Calculated properties

[PBEsol on HSE06 geometries] alpha-aluminum oxide, Ca_Al-Zr_Al complex, charge -1, spin 1/2, about C3 symmetry, nucleus: O with 3 Al at 1.82 to 1.97 Å and 1 Zr at 2.08 Å, 2.08 Å from the atom with the most spin, mean of 3 alike (remark: the sign means little, as η is near 1): ¹⁷O quadrupole coupling constant = 2.59 MHz
[r²SCAN on HSE06 geometries] ferroelectric orthorhombic hafnia, Mg_Hf-Vac_O complex, charge +1, spin 1/2, on the O site with 3 Hf at a mean 2.10 Å, about C1 symmetry, nucleus: O with 2 Hf at 2.14 to 2.24 Å and 1 Mg at 2.24 Å, with the most spin (remark: this charge is never the stable one; the electron may be partly the host's own): ¹⁷O quadrupole coupling constant = -12.7 MHz, N↑ − N↓ in the atom's Voronoi cell = 0.753 electrons
[r²SCAN on HSE06 geometries] monoclinic zirconium dioxide in P21/c, No. 14, Mn_Zr, charge -2, spin 5/2, about C1 symmetry, nucleus: O with 2 Zr at 1.98 to 2.07 Å and 1 Mn at 2.12 Å, 2.12 Å from the atom with the most spin: ¹⁷O quadrupole coupling constant = -0.76 MHz, N↑ − N↓ in the atom's Voronoi cell = 0.050 electrons
[r²SCAN on HSE06 geometries] low quartz (silica), S_O-Vac_O complex, charge -1, spin 1/2, about C1 symmetry, nucleus: O with 2 Si at 1.58 to 1.68 Å, 3.8 Å from the atom with the most spin (remark: a lower, rearranged state exists): ¹⁷O quadrupole coupling constant = -4.95 MHz, N↑ − N↓ in the atom's Voronoi cell = 0.068 electrons
[r²SCAN on HSE06 geometries] HZO in Pc, No. 7, C_O-Ti_Hf complex, polar orthorhombic phase, Hf and Zr in alternate (001) planes, charge -1, spin 1/2, on the O site with 2 Hf and 1 Zr at a mean 2.11 Å, about C1 symmetry, nucleus: O with 2 Zr at 2.03 to 2.15 Å and 1 Hf at 2.11 Å, 2.93 Å from the atom with the most spin (remark: this charge is never the stable one): ¹⁷O quadrupole coupling constant = 1.51 MHz, N↑ − N↓ in the atom's Voronoi cell = 0.017 electrons